Relaxed structures from a DFT study of interstitial O near the interface of amorphous HfO2 on amorphous In2O3

They can include metastable forms and reference structures, such as a clean host or a free molecule. Learned potentials proposed many of the starting structures, and made any amorphous part.

A periodic cell (Hf40In52O159), relaxed in HSE06:
251
Lattice="11 0 0 0 11 0 0 0 26.2338" pbc="T T T"
O 10.847 9.504 0.005
O 7.758 3.702 0.12
O 9.539 7.197 0.319
Hf 7.717 8.099 0.251
O 5.75 9.41 0.332
O 10.934 4.548 0.427
Hf 5.7 5.414 0.371
In 1.817 5.615 0.518
O 3.966 6.357 0.496
O 1.008 0.846 0.576
In 9.775 0.219 0.676
O 7.685 0.924 0.795
O 2.684 3.636 0.976
O 2.702 9.718 1.081
In 4.09 8.232 1.319
In 5.694 0.317 1.435
In 0.719 2.888 1.409
O 3.756 1.272 1.626
O 6.657 6.997 1.621
O 8.618 9.394 1.668
In 10.778 8.284 1.868
O 9.873 1.954 1.955
O 1.604 7.206 2.01
In 7.9 2.837 2.137
O 5.575 4.566 2.17
In 2.083 0.16 2.454
O 6.08 1.98 2.702
In 4.182 3.05 2.724
O 0.989 4.74 2.9
O 0.238 10.096 3.044
O 8.241 4.647 3.189
O 1.329 1.952 3.294
O 4.247 7.55 3.323
O 5.636 10.204 3.3
In 7.496 9.239 3.358
In 6.513 5.931 3.47
In 10.153 5.327 3.627
O 10.078 7.426 3.712
In 2.373 6.422 3.757
In 10.277 1.484 3.983
O 8.239 1.984 4.163
O 3.478 4.52 4.166
O 7.209 7.589 4.452
O 2.667 10.561 4.512
In 6.312 0.953 4.623
O 4.311 2.033 4.681
In 1.577 3.605 4.655
O 10.434 3.444 4.832
In 4.228 9.062 4.812
In 0.788 9.559 5.011
O 7.88 10.437 4.984
O 2.246 8.024 5.234
O 6.369 5.05 5.434
In 8.234 3.637 5.478
O 1.271 5.585 5.551
In 8.96 7.519 5.63
O 10.713 0.439 5.688
O 9.215 5.502 5.674
In 4.769 3.739 5.834
In 3.184 0.875 6.144
O 6.653 2.434 6.236
O 5.079 10.732 6.183
O 1.804 2.526 6.415
O 10.363 8.88 6.442
O 4.627 7.961 6.605
In 8.996 10.531 6.678
In 2.593 6.725 6.95
In 10.75 4.899 6.963
O 4.147 5.24 7.216
In 5.987 6.371 7.16
O 7.586 7.87 7.169
In 0.32 1.575 7.532
O 4.186 2.363 7.48
O 9.649 3.095 7.464
O 1.881 10.899 7.63
In 5.984 1.386 7.885
In 5.706 9.36 7.871
O 1.537 4.984 8.112
O 7.393 10.776 8.071
O 10.043 6.383 8.287
O 10.12 0.088 8.393
O 1.648 7.674 8.511
In 2.945 3.611 8.564
O 7.264 5.148 8.591
In 0.403 9.302 8.572
In 8.262 7.153 9.05
O 4.697 10.968 9.015
O 5.929 7.675 9.093
In 8.724 3.502 9.347
O 1.497 2.15 9.36
In 2.668 0.352 9.617
O 6.611 2.366 9.615
In 0.659 6.052 9.646
O 9.573 8.855 9.663
In 8.596 10.781 9.998
O 4.061 4.226 10.141
O 10.448 4.358 10.067
In 6.047 4.459 10.16
O 1.395 9.944 10.419
O 9.314 1.771 10.616
O 6.664 10.004 10.823
In 5.57 0.81 10.875
In 0.358 2.828 11.088
O 7.933 7.283 11.144
In 5.692 7.994 11.159
O 3.601 1.155 11.342
O 7.836 4.231 11.282
O 3.592 7.421 11.283
O 0.482 7.113 11.389
O 1.715 4.657 11.528
O 5.75 5.884 11.705
In 9.706 8.243 11.737
In 3.671 5.397 11.929
In 2 8.57 11.854
O 9 10.232 12.093
In 8.288 2.558 12.411
O 6.736 1.174 12.495
O 0.947 1.541 12.721
In 7.68 5.832 12.693
In 0.241 5.433 12.838
O 10.235 3.632 12.864
In 3.019 2.238 13.065
O 4.439 3.697 13.096
O 5.818 8.693 13.185
O 0.188 9.011 13.207
In 7.174 10.261 13.239
O 9.531 6.749 13.322
In 10.485 10.962 13.32
O 3.066 9.072 13.565
O 9.257 1.539 14.004
O 7.2 3.505 14.112
O 1.617 3.847 14.22
O 4.012 6.07 14.162
O 6.791 6.026 14.539
O 3.642 0.988 14.597
Hf 0.107 2.616 14.616
O 0.843 6.388 14.584
Hf 4.489 8.09 14.71
Hf 5.407 4.346 14.759
O 8.809 9.225 14.82
In 2.213 10.423 14.854
Hf 10.45 7.889 14.967
O 6.92 0.337 15.145
O 0.481 0.52 15.115
Hf 2.437 5.476 15.487
Hf 7.917 2.243 15.576
O 9.673 3.652 15.621
O 1.072 8.806 15.716
O 3.597 3.863 15.917
O 6.096 8.384 15.866
O 3.825 9.75 16.078
Hf 4.922 0.625 16.183
O 5.886 2.61 16.197
O 9.304 6.542 16.218
O 3.268 7.198 16.283
Hf 7.191 6.876 16.39
Hf 8.153 10.145 16.547
O 9.107 0.951 16.619
O 0.857 2.417 16.605
O 5.708 5.41 16.635
O 10.136 9.751 17.19
Hf 9.395 4.746 17.263
O 1.706 5.062 17.332
O 7.998 3.29 17.42
Hf 2.229 8.543 17.352
Hf 0.029 0.719 17.467
O 6.263 10.713 17.463
O 3.655 1.194 17.599
Hf 2.535 3.1 17.614
O 7.932 8.412 17.723
O 1.613 10.455 17.814
Hf 6.202 4.043 17.942
O 0.641 7.499 18.143
O 7.664 5.668 18.177
O 4.364 3.461 18.503
O 10.579 4.451 18.792
Hf 9.937 8.641 18.874
O 1.455 1.647 18.967
O 8.403 10.403 18.969
O 10.042 1.544 19.132
O 3.148 8.996 19.189
Hf 6.529 9.725 19.155
Hf 2.896 0.157 19.342
Hf 1.177 5.808 19.337
O 5.848 7.874 19.397
O 2.063 3.879 19.597
O 3.163 6.155 19.622
O 4.924 10.794 19.826
O 6.052 4.6 19.936
O 9.054 7.165 19.931
Hf 0.213 2.913 20.16
Hf 7.136 6.39 20.182
O 10.537 9.889 20.296
Hf 4.059 3.851 20.448
Hf 8.851 0.651 20.525
Hf 4.007 7.636 20.495
O 7.198 1.913 20.578
O 0.504 7.387 20.64
O 3.637 1.787 20.749
O 0.244 4.875 21.191
O 7.085 10.342 21.168
O 1.992 10.718 21.233
O 8.375 5.093 21.301
Hf 5.502 0.978 21.389
O 9.555 2.485 21.475
O 5.463 6.622 21.483
Hf 0.868 9.064 21.73
Hf 9.9 6.488 21.832
O 1.097 2.431 21.989
O 5.332 3.062 21.996
Hf 7.497 3.482 22.014
O 3.151 4.755 21.995
O 7.785 7.546 22.012
O 2.792 8.067 22.032
O 9.301 0.104 22.443
O 10.018 8.467 22.629
O 4.39 0.033 22.764
Hf 2.507 1.061 22.804
Hf 8.092 9.46 22.859
Hf 1.342 4.43 23.004
O 0.71 6.448 23.158
O 6.656 1.32 23.264
O 6.458 4.794 23.277
Hf 10.27 1.764 23.371
Hf 6.396 6.831 23.37
Hf 4.429 4.396 23.607
O 6.127 8.85 23.619
O 0.847 0.562 23.841
O 3.048 2.799 23.793
O 8.42 3.11 23.774
O 1.129 9.006 23.828
O 7.028 0.108 23.95
O 9.323 6.199 23.92
O 4.492 6.448 23.893
Hf 2.58 7.282 23.995
O 10.946 3.552 24.102
O 2.498 5.196 24.525
Hf 4.976 10.255 24.609
Hf 10.461 7.819 24.702
O 8.567 8.922 24.774
O 3.141 0.426 24.859
O 3.473 8.901 24.939
O 9.359 1.232 25.12
Hf 7.418 1.92 25.232
In 9.417 4.584 25.247
O 6.855 6.59 25.376
O 5.021 3.853 25.492
Hf 1.71 10.148 25.523
O 1.249 7.297 25.606
O 5.464 1.105 25.651
In 3.578 2.236 25.879

A periodic cell (Hf40In52O159, charge -1, net moment 1 μB), relaxed in HSE06:
251
Lattice="11 0 0 0 11 0 0 0 26.2338" pbc="T T T"
O 7.683 3.748 0.121
Hf 5.771 5.344 0.346
O 9.561 7.183 0.336
Hf 7.729 8.088 0.261
O 5.769 9.391 0.35
O 10.925 4.558 0.454
In 1.855 5.594 0.482
O 4.014 6.314 0.486
O 1.014 0.835 0.583
In 9.767 0.207 0.68
O 7.675 0.936 0.793
O 2.669 3.615 0.985
O 2.708 9.692 1.092
In 4.107 8.199 1.262
In 5.692 0.307 1.423
In 0.708 2.876 1.402
O 3.747 1.256 1.632
O 6.699 6.961 1.615
O 8.629 9.407 1.664
In 10.812 8.262 1.842
O 9.866 1.954 1.959
O 1.634 7.172 1.996
In 7.87 2.824 2.084
O 5.56 4.55 2.172
In 2.081 0.15 2.447
O 6.062 1.965 2.706
In 4.174 3.038 2.713
O 0.965 4.719 2.917
O 0.257 10.062 3.034
O 8.19 4.629 3.216
O 1.31 1.934 3.305
O 4.303 7.495 3.308
In 7.51 9.254 3.35
O 5.633 10.194 3.317
In 6.397 5.987 3.461
In 10.121 5.324 3.587
In 2.382 6.393 3.739
O 10.088 7.418 3.696
In 10.257 1.495 3.993
O 8.222 1.972 4.137
O 3.465 4.511 4.162
O 7.21 7.603 4.439
O 2.681 10.544 4.52
In 6.305 0.953 4.619
In 1.563 3.589 4.649
O 4.296 2.035 4.683
In 4.245 9.045 4.777
O 10.409 3.449 4.863
In 0.795 9.541 4.995
O 7.888 10.44 4.986
O 2.263 8.002 5.201
In 8.148 3.697 5.344
O 6.315 5.087 5.417
O 1.269 5.574 5.549
In 8.958 7.521 5.61
O 10.722 0.433 5.685
O 9.188 5.504 5.659
In 4.744 3.743 5.834
In 3.189 0.87 6.143
O 6.645 2.472 6.216
O 5.103 10.769 6.199
O 1.809 2.521 6.413
O 10.371 8.87 6.429
O 4.637 7.986 6.588
In 9.009 10.528 6.674
In 10.733 4.857 6.913
In 2.574 6.711 6.925
O 4.132 5.255 7.216
In 5.974 6.385 7.162
O 7.588 7.881 7.16
In 0.328 1.573 7.542
O 4.186 2.373 7.488
O 9.723 3.074 7.546
O 1.891 10.902 7.641
In 5.994 1.399 7.867
In 5.718 9.376 7.859
O 1.512 4.968 8.109
O 7.408 10.789 8.068
O 10.008 6.335 8.257
O 10.131 0.074 8.396
O 1.632 7.672 8.479
In 2.936 3.616 8.569
O 7.26 5.153 8.588
In 0.422 9.321 8.566
In 8.257 7.155 9.035
O 4.705 10.973 9.015
O 5.926 7.685 9.081
O 1.503 2.148 9.373
In 8.764 3.533 9.368
In 2.683 0.357 9.628
O 6.608 2.36 9.613
In 0.62 6.074 9.597
O 9.593 8.838 9.655
In 8.606 10.779 9.997
O 4.063 4.244 10.129
In 6.051 4.443 10.15
O 10.454 4.408 10.177
O 1.418 9.933 10.415
O 9.332 1.774 10.62
O 6.674 10 10.81
In 5.579 0.811 10.87
In 0.372 2.811 11.105
O 7.942 7.279 11.13
In 5.7 7.992 11.152
O 3.611 1.164 11.349
O 7.836 4.217 11.28
O 3.602 7.414 11.276
O 0.511 7.087 11.373
O 1.762 4.567 11.602
O 5.762 5.88 11.692
In 9.724 8.228 11.724
In 3.686 5.393 11.931
In 2.011 8.559 11.856
O 9.008 10.215 12.088
In 8.3 2.55 12.418
O 6.752 1.161 12.488
O 0.945 1.514 12.731
In 7.689 5.826 12.679
In 0.245 5.407 12.809
O 10.237 3.609 12.888
In 3.006 2.256 13.071
O 4.457 3.689 13.092
O 5.822 8.689 13.178
O 0.201 8.994 13.193
In 7.181 10.253 13.244
O 9.544 6.736 13.299
In 10.48 10.938 13.34
O 3.072 9.062 13.568
O 9.252 1.513 14.011
O 7.21 3.496 14.109
O 4.022 6.068 14.158
O 1.624 3.81 14.257
O 6.808 6.021 14.523
O 0.862 6.376 14.548
O 3.641 0.982 14.588
Hf 0.104 2.594 14.632
Hf 5.418 4.343 14.749
Hf 4.495 8.084 14.717
O 8.832 9.217 14.827
In 2.216 10.418 14.853
Hf 10.467 7.867 14.955
O 6.922 0.317 15.144
O 0.482 0.502 15.126
Hf 2.442 5.47 15.489
Hf 7.915 2.228 15.58
O 9.664 3.63 15.622
O 1.071 8.795 15.724
O 3.608 3.868 15.921
O 6.11 8.383 15.857
O 3.825 9.742 16.078
Hf 4.915 0.624 16.185
O 5.878 2.598 16.173
O 9.328 6.524 16.192
O 3.269 7.197 16.284
Hf 7.218 6.875 16.376
O 9.101 0.943 16.633
O 0.839 2.403 16.623
O 5.712 5.422 16.611
Hf 8.15 10.131 16.562
O 10.137 9.762 17.213
Hf 9.39 4.735 17.261
O 1.695 5.063 17.324
O 7.982 3.284 17.416
Hf 2.242 8.553 17.368
Hf 0.021 0.711 17.502
O 6.261 10.717 17.469
O 3.631 1.187 17.578
Hf 2.521 3.093 17.616
O 7.954 8.397 17.712
O 1.615 10.449 17.845
Hf 6.18 4.046 17.916
O 7.684 5.672 18.141
O 0.655 7.508 18.158
O 4.351 3.423 18.497
O 10.565 4.461 18.798
Hf 9.934 8.647 18.888
O 1.45 1.651 18.982
O 8.394 10.397 18.998
O 10.031 1.547 19.151
O 3.191 8.991 19.194
Hf 6.501 9.786 19.207
Hf 1.151 5.814 19.348
Hf 2.902 0.177 19.376
O 5.862 7.93 19.458
O 2.028 3.895 19.585
O 3.174 6.128 19.641
O 5.97 4.729 19.811
O 4.925 10.883 19.838
O 9.079 7.138 19.921
Hf 0.195 2.919 20.179
Hf 7.146 6.4 20.169
O 10.552 9.883 20.3
Hf 4.021 3.996 20.403
O 7.19 1.978 20.543
Hf 4.019 7.626 20.519
Hf 8.809 0.685 20.551
O 0.516 7.378 20.659
O 3.593 1.832 20.795
O 0.212 4.878 21.203
O 7.075 10.413 21.196
O 1.999 10.708 21.233
O 8.311 5.104 21.331
Hf 5.484 1.113 21.421
O 9.541 2.497 21.498
O 5.464 6.571 21.486
Hf 0.86 9.061 21.74
Hf 9.869 6.496 21.848
O 5.287 3.25 21.869
O 1.074 2.436 21.998
O 3.095 4.802 22.008
O 7.786 7.571 22
O 2.801 8.071 22.036
Hf 7.483 3.45 22.114
O 9.293 0.123 22.453
O 10.017 8.474 22.637
O 4.407 0.067 22.757
Hf 2.517 1.073 22.792
Hf 8.062 9.504 22.904
Hf 1.323 4.448 23.019
O 6.558 1.693 23.189
O 0.692 6.458 23.182
Hf 10.299 1.769 23.387
O 6.47 4.77 23.376
Hf 6.42 6.821 23.363
O 6.077 8.825 23.55
Hf 4.422 4.407 23.587
O 0.86 0.547 23.83
O 3.053 2.804 23.776
O 8.507 3.128 23.833
O 1.145 8.998 23.832
O 9.314 6.178 23.922
O 4.498 6.45 23.87
Hf 2.603 7.293 24.002
O 10.998 3.533 24.16
O 7.129 10.934 24.207
O 2.492 5.206 24.538
Hf 5.026 10.282 24.573
Hf 10.475 7.797 24.698
O 3.147 0.419 24.847
O 8.577 8.837 24.77
O 3.502 8.899 24.951
O 9.398 1.22 25.132
Hf 7.415 1.826 25.131
In 9.407 4.566 25.271
O 6.846 6.614 25.373
O 4.957 3.858 25.488
Hf 1.73 10.136 25.519
O 1.273 7.307 25.618
O 5.44 1.112 25.664
In 3.572 2.228 25.869
O 10.855 9.498 26.231

A periodic cell (Hf40In52O159, charge -2), relaxed in HSE06:
251
Lattice="11 0 0 0 11 0 0 0 26.2338" pbc="T T T"
O 7.641 3.877 0.164
Hf 5.841 5.292 0.32
Hf 7.734 8.077 0.258
O 9.564 7.169 0.359
O 5.745 9.375 0.394
O 10.908 4.556 0.478
In 1.879 5.565 0.454
O 4.027 6.267 0.493
O 0.986 0.831 0.59
In 9.739 0.204 0.69
O 7.653 0.977 0.797
O 2.651 3.586 0.988
O 2.663 9.675 1.101
In 4.069 8.177 1.168
In 5.683 0.311 1.407
In 0.685 2.857 1.385
O 3.734 1.243 1.631
O 6.733 6.926 1.598
O 8.61 9.437 1.647
In 10.836 8.253 1.807
O 9.842 1.959 1.98
In 7.836 2.836 2.044
O 1.642 7.15 1.976
O 5.55 4.537 2.171
In 2.062 0.146 2.439
O 6.047 1.958 2.718
In 4.169 3.034 2.691
O 0.952 4.702 2.919
O 0.253 10.037 3.033
O 8.165 4.639 3.215
O 1.274 1.917 3.311
O 4.326 7.465 3.289
In 7.482 9.292 3.318
O 5.602 10.214 3.341
In 6.248 6.059 3.435
In 10.096 5.319 3.516
In 2.385 6.38 3.705
O 10.078 7.404 3.659
In 10.221 1.52 4.018
O 3.462 4.516 4.144
O 8.196 2.004 4.157
O 7.16 7.642 4.406
O 2.672 10.55 4.53
In 6.293 0.974 4.629
In 1.573 3.571 4.619
O 4.27 2.054 4.684
In 4.244 9.05 4.737
O 10.404 3.475 4.903
In 0.786 9.543 4.989
O 7.89 10.452 4.973
O 2.269 8.004 5.155
In 8.065 3.78 5.27
O 6.273 5.133 5.388
O 1.292 5.578 5.522
In 8.922 7.542 5.518
O 10.694 0.436 5.699
O 9.178 5.535 5.678
In 4.722 3.755 5.836
In 3.182 0.883 6.141
O 6.617 2.524 6.228
O 5.11 10.811 6.207
O 1.786 2.522 6.402
O 10.35 8.848 6.409
O 4.629 8.015 6.575
In 8.987 10.51 6.681
In 10.767 4.805 6.806
In 2.59 6.714 6.864
O 7.608 7.899 7.128
O 4.123 5.282 7.188
In 5.964 6.406 7.159
O 4.158 2.386 7.497
In 0.319 1.575 7.56
O 1.879 10.901 7.634
O 9.831 3.118 7.678
In 5.694 9.419 7.846
In 5.991 1.436 7.888
O 1.497 4.964 8.083
O 7.405 10.811 8.085
O 1.528 7.662 8.349
O 10.117 0.068 8.405
O 9.827 5.978 8.466
In 0.44 9.378 8.549
In 2.913 3.612 8.603
O 7.195 5.202 8.578
In 8.198 7.234 9.032
O 4.689 10.957 9.008
O 5.944 7.741 9.071
O 1.498 2.124 9.383
In 9.038 4.008 9.383
In 0.637 6.135 9.527
In 2.699 0.35 9.628
O 9.631 8.801 9.631
O 6.441 2.322 9.689
In 8.621 10.827 10.033
O 4.062 4.384 10.065
In 6.073 4.375 10.141
O 1.47 9.879 10.377
O 10.736 4.478 10.492
O 9.388 1.803 10.621
O 6.663 10.02 10.834
In 5.529 0.82 10.902
O 7.957 7.303 11.132
In 0.376 2.604 11.181
O 7.938 4.247 11.21
In 5.714 7.974 11.157
O 3.626 7.387 11.271
O 3.568 1.177 11.354
O 0.62 7.031 11.358
O 5.819 5.849 11.673
In 9.781 8.204 11.701
O 1.989 4.205 11.887
In 2.046 8.552 11.874
In 3.752 5.378 11.956
O 9.01 10.175 12.095
In 8.346 2.546 12.386
O 6.772 1.192 12.47
In 0.308 5.286 12.696
In 7.729 5.819 12.67
O 0.961 1.431 12.856
O 10.258 3.533 12.944
In 2.953 2.384 13.05
O 4.562 3.668 13.091
O 9.604 6.678 13.238
O 5.831 8.664 13.172
O 0.233 8.943 13.161
In 7.131 10.27 13.18
O 3.108 9.069 13.563
In 10.285 10.735 13.659
O 9.226 1.475 14.025
O 7.263 3.503 14.078
O 4.063 6.064 14.161
O 1.611 3.777 14.424
O 0.954 6.346 14.419
O 6.858 6.02 14.511
O 3.642 1.025 14.557
Hf 0.113 2.531 14.664
Hf 5.47 4.338 14.736
Hf 4.515 8.085 14.744
O 8.989 9.257 14.831
In 2.23 10.46 14.793
Hf 10.549 7.744 14.91
O 6.928 0.265 15.12
O 0.479 0.461 15.238
Hf 2.473 5.454 15.49
Hf 7.919 2.206 15.566
O 9.647 3.574 15.63
O 1.077 8.778 15.698
O 6.163 8.379 15.841
O 3.659 3.887 15.954
O 5.885 2.587 16.124
O 9.377 6.464 16.139
O 3.824 9.751 16.051
Hf 4.902 0.635 16.159
O 3.29 7.207 16.286
Hf 7.268 6.857 16.369
O 9.089 0.928 16.64
O 5.743 5.43 16.595
Hf 8.153 10.114 16.589
O 0.818 2.404 16.679
Hf 9.391 4.689 17.256
O 1.697 5.08 17.314
O 10.152 9.798 17.276
O 7.962 3.258 17.419
Hf 2.255 8.581 17.355
Hf 0.02 0.705 17.547
O 3.603 1.185 17.538
O 6.254 10.715 17.458
Hf 2.523 3.09 17.614
O 8.04 8.352 17.665
Hf 6.165 4.039 17.896
O 1.617 10.448 17.886
O 7.723 5.661 18.116
O 0.675 7.523 18.147
O 4.361 3.361 18.527
O 10.562 4.468 18.8
Hf 9.963 8.655 18.913
O 1.453 1.658 19.019
O 8.362 10.394 19.011
O 10.017 1.562 19.173
O 3.244 9.009 19.177
Hf 1.13 5.827 19.335
Hf 6.454 9.863 19.251
Hf 2.901 0.203 19.406
O 5.88 7.993 19.488
O 2.017 3.921 19.565
O 3.165 6.153 19.647
O 5.9 4.863 19.696
O 4.918 10.988 19.838
O 9.082 7.145 19.915
Hf 0.186 2.928 20.193
Hf 7.15 6.431 20.152
O 10.537 9.914 20.33
Hf 4.001 4.136 20.362
O 7.189 2.026 20.52
Hf 4.024 7.655 20.531
Hf 8.781 0.699 20.573
O 0.499 7.404 20.638
O 3.54 1.849 20.871
O 0.192 4.89 21.201
O 7.051 10.467 21.219
O 2.004 10.689 21.234
O 8.27 5.133 21.316
Hf 5.468 1.233 21.446
O 9.534 2.506 21.519
O 5.449 6.554 21.468
O 5.27 3.395 21.762
Hf 9.839 6.512 21.843
Hf 0.842 9.063 21.754
O 1.054 2.444 22.009
O 3.052 4.822 22.018
O 7.779 7.587 22.001
O 2.796 8.081 22.034
Hf 7.487 3.445 22.161
O 9.24 0.147 22.486
O 10.013 8.476 22.641
O 4.433 0.105 22.766
Hf 2.532 1.077 22.775
Hf 1.301 4.454 23.021
Hf 7.999 9.543 22.967
O 6.528 1.855 23.128
O 0.691 6.472 23.171
Hf 6.412 6.82 23.343
Hf 10.312 1.767 23.397
O 6.476 4.777 23.414
O 5.995 8.806 23.464
Hf 4.426 4.403 23.561
O 0.863 0.526 23.812
O 3.066 2.798 23.765
O 4.48 6.439 23.844
O 1.148 8.983 23.84
O 8.53 3.099 23.876
O 9.329 6.132 23.912
Hf 2.6 7.283 23.999
O 0.018 3.514 24.2
O 7.106 10.758 24.376
O 2.474 5.197 24.54
Hf 5.047 10.268 24.559
Hf 10.474 7.762 24.684
O 8.585 8.708 24.744
O 3.14 0.403 24.847
Hf 7.386 1.657 24.998
O 3.498 8.868 24.99
O 9.406 1.155 25.119
In 9.385 4.54 25.289
O 6.803 6.654 25.357
O 4.923 3.865 25.478
Hf 1.716 10.134 25.505
O 1.27 7.287 25.622
O 5.419 1.115 25.654
In 3.569 2.225 25.847
O 10.84 9.493 26.224
